GaN(0001) with adsorbed H, neutral Sb atom on N's site, H on 3 of every 4 surface atoms, 1.05 nm² slab cell
functional: RPBE//r2SCAN+rVV10
remark: r2SCAN+rVV10 missed its lab check; includes a rearrangement of the surface; other bonds change too
E$_{seg}$(6→2), negative = favourable: -5.47 eV

cubic Nb [Im$\bar{3}$m], Cl_i at the pure edge dislocation, b = (1/2)⟨111⟩,, 1/2⟨111⟩(110) slip system, dislocation line along ⟨112⟩, one defect every 8.0 Å along the dislocation
functional: r2SCAN on PBEsol geometries
remark: this method missed its lab check in other metals
defect–dislocation binding energy, positive for attraction: 1.06 eV

dissociation of adsorbed HCl into Cl and H on the mixed Al/Rh-terminated (110) surface of RhAl at a precoverage of 6.9 Cl per nm², A = 1.01 nm²
functional: optB88-vdW//rev-vdW-DF2
remark: the same calculation in rev-vdW-DF2 missed its lab check on clean surfaces' barriers; an adsorbed state may be short-lived
activation energy from the adsorbed reactant: 0.33 eV

hexagonal Hf [P6$_3$/mmc], Rh diffusing by the vacancy mechanism, substitutional on the Hf site, paired with V_Hf
functional: optB86b-vdW on r2SCAN geometries
remark: not checked against measurements
migration barrier within the (001) plane: 0.73 eV
upper bound on the barrier to 3D long-range migration, E$_m$: 0.73 eV
maximum saddle-point energy of the dopant-moving jumps, with the lowest dopant–vacancy pair as zero: 0.74 eV
solute–vacancy binding enthalpy at 0 K (positive when the pair is bound): 0.11 eV

the reaction Ti(CH3)Cl3* + SiI3* → Ti(CH3)Cl2* + SiClI3* on Si/Ti-terminated C54-TiSi2(131) (axes a < b < c)
functional: rev-vdW-DF2
remark: this method missed its lab check; the barrier may be far too high, as the top wasn't joined to the reactant; no saddle, as the path falls straight to the products; a reactant or product has no intact minimum
barrier along the proposed path, relative to the separately adsorbed reactants: 1.90 eV

N-loss step CH$_2$N* → CH$_2$* + N* on the ScSi(010) slab (Sc/Si-terminated, bulk cell edges c < a < b)
functional: optB88-vdW//rev-vdW-DF2
remark: not checked against measurements
reaction energy for separately adsorbed reactants and products: 0.16 eV

zinc-blende BAs, H$_{\mathrm{i}}$–C$_{\mathrm{As}}$ pair, charge -1, C3v symmetry, local vibrational mode: the 2nd highest of 7 found about its light atoms, a bend or wag of H across its bond to B, 2-fold degenerate
functional: r2SCAN
remark: further local modes may be missing
fractional contribution of the defect's hydrogen atom to the kinetic energy of the mode: 0.83
kinetic energy distribution (KED) fraction for one boron atom 1.21 Å from the defect's hydrogen: 0.15

4H-SiC [P63mc], Mg on Si's site next to Ti on Si's site, on the quasi-cubic site of Si and the quasi-cubic site of Si, net spin 1 μB at charge -1 and 0 μB at charge -2
functional: HSE06 + one-dimensional multiphonon theory
remark: from an extrapolated curve; other routes probably dominate; such values missed their lab check badly, and real capture can be far faster
direct MPE hole capture cross section at 300 K (initial charge -2): 6.4e-16 cm²
direct MPE hole capture cross section at 150 K (initial charge -2): 9.9e-16 cm²
direct MPE hole capture cross section at 450 K (initial charge -2): 6.8e-16 cm²
C$_p$ (300 K, direct multiphonon capture, defect charge q = -2 before capture): 5.8e-09 cm³/s
E$_a$ of the hole-capture cross-section σ$_p$(T) around 300 K (initial charge state q = -2): -0.01 eV

excess Mo atom in non-crystalline W$_2$N, largest interstitial voids as initial sites, relaxed, arithmetic mean over sites
functional: PBEsol on r2SCAN geometries
remark: the same calculation in r2SCAN missed its lab check; a learned potential made the glass; an estimate, as the glass settled further at some sites; some hops end in hardly any well; single hops understate the barrier to diffusion
solution energy at the saddle point of the lowest-barrier hop, relative to bulk Mo: 1.54 eV

the reaction Rh(C2H4)(acac)* → Rh(C2H4)* + acac* on Rh(100), acac: acetylacetonate
functional: r2SCAN+rVV10//rev-vdW-DF2
remark: the same calculation in rev-vdW-DF2 missed its lab check
activation energy from the adsorbed reactant: 0.44 eV

amorphous In-Ga-Zn oxide (In:Ga:Zn = 1:3:2), Ga atom (bonded to 4 O; 2.66 Å from the defect) at interstitial H (charge -1; as H on metal; nearest metals Ga at 1.6 Å, Zn at 2.3 Å, Zn at 2.4 Å, Ga at 2.7 Å and Zn at 3.1 Å)
functional: HSE06 on r2SCAN geometries
remark: such values missed their lab check; a learned potential made the glass; usually not the lowest form at this charge
gallium-71 quadrupolar coupling C_Q: 18.5 MHz

exit-channel complex of the protolysis InF$_2$I(g) + HI(g) → InFI$_2$(g) + HF(g), S = 0
functional: PW6B95-D3(BJ)//ωB97X-D3(BJ)
remark: not checked against measurements
enthalpy at 298 K with respect to the infinitely separated reactants: -138.5 kJ/mol

a shorted capacitor of polar (Pca21) ZrO2 (001) between W(110) electrodes, 8 cation planes thick, bcc W strained to fit the film, abrupt single-domain model, polarization counted from cubic fluorite, with 1/2 F added for each outermost cation at its top interface, polarized toward the top interface
functional: r2SCAN+rVV10
remark: not checked against measurements; includes any change in the interface's reconstruction
energy change from the stoichiometric interface (relative to F2 at 0 K, uncorrected): -4.27 eV per F added

amorphous In-Ga-O with In:Ga = 1:1, O atom (bonded to 2 In and 1 Ga; 3.82 Å from the defect) at an O vacancy holding two H (charge +2; as one H on metal and a hydroxyl; the missing O was bonded to 2 In and 2 Ga; nearest metals Ga at 2.0 Å, In at 2.3 Å, Ga at 2.3 Å, In at 3.0 Å and In at 3.3 Å)
functional: r2SCAN
remark: not checked against measurements; a learned potential made the glass; without the cell's charged background, about 0.2 eV higher per unit of positive charge; with the core hole its sign may differ
ΔE$_B$(O 1s, initial state) with respect to the pristine-film O average: 0.30 eV
O 1s BE shift (initial state only, same atom, defective minus pristine): 0.05 eV

cleavage of the Si-C bond in SiF$_3$-CH$_2$Cl by aqueous HF$_2$⁻, a cluster model for as-deposited and plasma-treated low-k dielectrics, 3 additional explicit H₂O, etchant at 1 mol L⁻¹, associative reaction path
functional: PBE0-D3(BJ)/SMD//B3LYP-D4
remark: this method missed its lab check
ΔG$_{RC}$ relative to isolated reactants (T = 25 °C): 29.6 kJ/mol
ΔG(INT1, adduct) at 25 °C relative to separated reactants: -10.8 kJ/mol
ΔG$_{TS2}$ (Si-F bond forming + H transfer, T = 25 °C, relative to the free reactants): 15.0 kJ/mol
G(INT2, adduct) − G(separated reactants) at 25 °C: 2.7 kJ/mol
Gibbs energy of the third transition state relative to the separated reactants (Si-C breaks and 2 H transfers, 25 °C): 81.2 kJ/mol
Gibbs energy ΔG of the post-reactive complex relative to the reactants at infinite separation (25 °C): -128.7 kJ/mol

gaseous SnClI2, name: chlorodiiodotin
functional: G0W0@ωB97X-D3(BJ)//ωB97X-D3(BJ)
remark: not checked against measurements
ionisation energy of occupied level 7, counted from the highest, degenerate levels grouped: 11.4 eV
ionisation energy of occupied level 8, counted from the highest, degenerate levels grouped: 12.0 eV
ionisation energy of occupied level 9, counted from the highest, degenerate levels grouped: 12.2 eV
ionisation energy of occupied level 10, counted from the highest, degenerate levels grouped: 12.4 eV
ionisation energy of occupied level 11, counted from the highest, degenerate levels grouped: 12.5 eV
ionisation energy of occupied level 12, counted from the highest, degenerate levels grouped: 12.9 eV

amorphous Al2O3 with 7.2 F per nm², etch step HBr(g) → Br (on 1 Al) + H (on 1 O), with the surface's O-Al and O-Al parted (HBr splitting its H-Br bond, starting over Al and O), 1.11 nm² cell
functional: transition-state theory on RPBE//r2SCAN+rVV10
remark: not checked against measurements; a lower path may exist; a surface atom is also pulled from its site; one patch of a glass that a learned potential made; the surface is metastable, as it has a lower form
log10 of the reaction rate per free site in s⁻¹ from the gas phase at 1 Torr and 600 °C: 1.6
log10 of the rate constant in s⁻¹ for reaction from the adsorbed state at 25 °C: 5.9
log10 of the rate constant in s⁻¹ for reaction from the adsorbed state at 250 °C: 9.0

CH$_3$F* → CH$_3$* + F* on Al/Ru-terminated RuAl(110)
functional: harmonic transition-state theory on rev-vdW-DF2
remark: this method missed its lab check on barriers; the saddle is mainly another motion than the bond's breaking; further bonds break past the saddle
log10 of the rate constant of the forward reaction in s⁻¹ at 200 °C: 8.1
log10 of the rate constant of the forward reaction in s⁻¹ at 300 °C: 8.7
log10 of the rate constant of the forward reaction in s⁻¹ at 400 °C: 9.2
log10 of the reverse rate constant in s⁻¹ at 300 °C, per site at unit coverages: -3.7
log10 γ at 300 °C, γ = reaction probability per gas-surface collision: -3.7

the reaction Ru(acac)3* → Ru(CH3C(O)CHC(CH2)O)(acac)2* + H* on Ru(0001) precovered with 3.1 C2H5 per nm², 1.59 nm² cell, acac: acetylacetonate
functional: optB88-vdW//rev-vdW-DF2
remark: the same calculation in rev-vdW-DF2 missed its lab check on clean surfaces' barriers; any barrier to entering the layer is left out
energy of the activated complex relative to the reactant in the gas phase: -2.35 eV

bixbyite Y$_2$O$_3$, Zr$_{\mathrm{Y}}$–Ca$_{\mathrm{Y}}$ pair, charge -1, spin 1/2, on the Y site with 6 O at a mean 2.28 Å and the Y site with 6 O at a mean 2.28 Å, about C1 symmetry, nucleus: Zr with 6 O at 2.14 to 2.29 Å, part of the defect and with the most spin
functional: DD-PBE0 on HSE06 geometries
remark: hardly checked against measurements for such a metal; the isotropic part is numerically unsure by about 3 MHz; the isotropic part lacks core polarization
⁹¹Zr Fermi contact term A$_{iso}$: -14.6 MHz

F-43m AlSb containing 2.7×10²⁰ cm⁻³ of Zn_Al defects (1.56% of Al sites), periodic doping, neutral charge state, lattice vectors held at pristine r2SCAN+rVV10 values, SOC off
functional: LAK on r2SCAN geometries
remark: not checked against measurements
host-core-aligned shift of the valence band maximum (VBM) with doping: 0.063 eV
fraction of spectral weight preserved at the valence band edge: 94 %
Zn-projected weight of the valence-band edge: 1.4 %
host-core-aligned shift of the conduction band minimum (CBM) with doping: 0.025 eV
spectral weight retained by the conduction band edge: 99 %
proportion of the CBM wavefunction residing on Zn: 0.4 %

MnCl$_2$(10$\bar{1}$4), reaction Mn* + en(g) → Mn(en)* (en = ethylenediamine) at a top Mn atom (originally bonded to 5 Cl), cell area 1.58 nm²
functional: RPBE//r2SCAN+rVV10
remark: not checked against measurements
ΔE$_{uptake}$ of the ligand: -0.78 eV

baddeleyite (ZrO$_2$), F$_{\mathrm{i}}$–Ga$_{\mathrm{Zr}}$ pair, q = -1, S = 1/2, approximately C1 symmetry
functional: PBEsol on HSE06 geometries
remark: this charge is never the stable one
net spin magnetization summed over all F sites: 0.00 electrons
net spin magnetization summed over all Ga sites: 0.00 electrons
net spin magnetization summed over all O sites: 1.02 electrons
net spin magnetization summed over all Zr sites: -0.02 electrons

SiO$_2$(101) (α-cristobalite, 4.9 single silanols/nm²), band of the antisymmetric Ir-C stretch of CH bonded to two C and Ir (mixed with the rock of CH2 bonded to two C; the lower in wavenumber of 2 such; one mode per cell) at the reacting site after the step O-H* + Ir(EtCp)(cod) → O-Ir(cod)* + EtCpH (cod = 1,5-cyclooctadiene), simulation cell of 1.6 nm²
functional: r2SCAN+rVV10
remark: not checked against measurements; the product may have lower forms
I$_{IR}$ per cell (E ⊥ surface): 0.3 km/mol